DFT-r2SCAN gives Ge(SO4)2 (germanium(IV) sulfate) (R3) an optical permittivity ε_opt of 2.74, a lattice contribution to the static dielectric constant of 4.14, a refraction index of 1.66, a birefringence magnitude of 0.016, a sub-gap reflectivity R of 0.061 and an electronic dipole polarizability of 11.7 Å³ per formula unit.

r2SCAN+rVV10 predicts that Ag3VSe2S2 (Cmm2) has a centroid of the Ag-projected phonon DOS of 89 1/cm, a centroid of the V-projected phonon DOS of 274 1/cm, a centroid of the Se-projected phonon DOS of 153 1/cm and a centroid of the S-projected phonon DOS of 266 1/cm.

HSE06+SOC predicts that electrons in SrAgScTe3 (P21/m) has a S (600 K, doping 1e+18 cm⁻³) of -522 μV K⁻¹, a S (600 K, doping 1e+19 cm⁻³) of -326 μV K⁻¹ and a S (600 K, doping 1e+20 cm⁻³) of -141 μV K⁻¹.

HSE06+SOC gives electrons in Mg2SiO4 (Cmc21) a S (600 K, doping 1e+18 cm⁻³) of -459 μV K⁻¹, a S (600 K, doping 1e+19 cm⁻³) of -265 μV K⁻¹ and a S (600 K, doping 1e+20 cm⁻³) of -101 μV K⁻¹.

DFT-r2SCAN gives GaF3 (Cmcm) a mean force-constant self-term for Ga of 367 N/m and a mean force-constant self-term for F of 155 N/m.

DFT-r2SCAN predicts that Ca2PtGaO6 (P21/c) (at 600 K) has a frequency at 50% cumulative lattice thermal conductivity of 76 1/cm and a frequency at 90% cumulative lattice thermal conductivity of 180 1/cm.

r2SCAN+U and HSE06 gives SrAg2MnV2O8 (C2/c) a static dielectric constant κ of 13.

r2SCAN and r2SCAN+rVV10 gives CdZnSe2 (P-4m2) a static dielectric constant κ of 10.

DFT-r2SCAN gives AlPSe2S2 (P222) (remark: signs depend on the cell's orientation) a SHG coefficient d14 of -2.02 pm/V.

DFT-r2SCAN predicts that K2ZnO2 (Ibam) has a ΔE_hull of 0.0 meV atom⁻¹, an atomization energy per atom of 3.25 eV per atom and a mass per unit volume of 3.49 g/cc. In the lab, it shows a density of 3.36 g/cm³ (single crystal, directly measured, not X-ray).

r2SCAN+U and HSE06 gives LuTiO3 (Pnma) a static dielectric constant κ of 20.

DFT-r2SCAN predicts that BiSc3S6 (P21/m) has a highest infrared-active longitudinal optical mode frequency of 385 1/cm.